{"compound": "Zr5HgPb3", "space_group": "P63/mcm, no. 193", "method": "r²SCAN", "volume [Å³ per atom]": 23}
{"compound": "Ba3Ti2O6", "space_group": "I4/mmm", "method": "r2SCAN+DMFT at 600 K, paramagnetic", "mass enhancement by DMFT": 1.32, "instantaneous local moment by DMFT [μB]": 1.257, "paramagnet's gap by DMFT [eV]": 0.0}
{"compound": "Cu2Ga2Se3S", "space_group": "C2, no. 5", "method": "r²SCAN", "net magnetic moment [μB per atom]": 0.0}
{"compound": "Cd4MnTe5", "space_group": "I-4, no. 82", "method": "r2SCAN+rVV10", "formation energy [eV per atom]": -0.5}